Simulation summary

r2SCAN meta-GGA gives a Zr$_6$ZnGa(201) slab (Pm$\bar{3}$) a specific surface energy of 1.85 J m-2.